Simulation summary

Compound; Space group; Case; Theory; Remark; Result
Cd4Te3Se; Pmm2; -; r2SCAN+rVV10; -; volume 33.0 Å³ per atom
(101̄1) rhombohedral Cs₄SrSn₃Se₉ surface; R3; -; r2SCAN+rVV10; -; surface energy 0.43 J/m²
maricite NaNiPO₄; -; -; r2SCAN+U; -; bulk modulus 112 GPa
YFe4Ge2; P42/mnm; elements: metals; r2SCAN; -; energy of the cheapest swap of two unlike atoms 1.58 eV
Cd2SeS; P3m1; neutral Cd vacancy; r2SCAN+rVV10; -; change of the net moment by a vacancy 0.00 μB
(1 0 1) orthorhombic BaIrAl₃ surface; Imma; -; r2SCAN+rVV10; -; work function 2.84 eV
monoclinic Ba₂SiS₄; P2₁/m; -; r2SCAN; -; volume 27.3 Å³ per atom
monoclinic ScHf₅N₆; C2/m; -; r2SCAN; 100% if the elements aren't told apart; share of the equilibrium shape on its main form of face 67 %
monoclinic KCuTe; P2₁/m; non-spin-polarized; r2SCAN+rVV10; -; formation energy -0.62 eV per atom
(1 0 2) tetragonal ordered Mg₀.₇₅Zn₀.₂₅Te surface; I4̄2m; slab: large; the study of adsorption in HSE06 (starting from r2SCAN+rVV10's structures); -; adsorption energy of CO by HSE06 -0.37 eV
(2 0 1) cubic V₆PdGa surface; Pm3̄; -; r2SCAN; -; work function 4.28 eV
monoclinic Ni₇Si₃; C2/m; C at an interstitial site (Cᵢ); r2SCAN; -; "binding energy of one added C atom -1.93 eV; volume that one added C atom takes up 10.0 Å³; change of the cell's net moment with one C atom added 0.00 μB"
monoclinic Al₂Te₄O₁₁; P2₁/c; -; HSE06; -; calculated least direct gap 4.07 eV
monoclinic Gd₄CCl₅; C2/m; -; r2SCAN; -; volume 24.3 Å³ per atom
hexagonal CdTe; -; Bi dopant on a Te site (Bi_Te); the study of a defect (r2SCAN+rVV10, against HSE06's band edges, with one trapped carrier's self-interaction removed); -; defect's formation energy in mid-gap, under the growth that favours it 0.96 eV
MnCo3Ga2; P4/nmm; -; r2SCAN; -; net magnetic moment 0.00 μB per atom
trigonal NaBaYF₆; P3; -; r2SCAN; -; volume 14.2 Å³ per atom
rhombohedral Li₃SmCl₆; R3; -; HSE06; 4f levels left out; calculated band gap 6.28 eV
(2 1 1) cubic Y₃Cu₃Sb₄ surface; I4̄3d; -; r2SCAN+rVV10; may be polar; surface energy 1.27 J/m²
orthorhombic CdSeO₃; Pnma; -; r2SCAN+rVV10; -; bulk modulus 90 GPa
TmMn4Al8; I4/mmm; -; r2SCAN; -; bulk modulus 98 GPa
orthorhombic ThGe₂; Cmcm; -; r2SCAN; -; net magnetic moment 0.00 μB per atom
(2 1 1) tetragonal Hf₃Ge₂ surface; P4/mbm; -; r2SCAN; -; adsorption energy of H by r2SCAN -1.33 eV
Li4HfTe4; I-42m; -; r2SCAN+rVV10; -; formation energy -1.01 eV per atom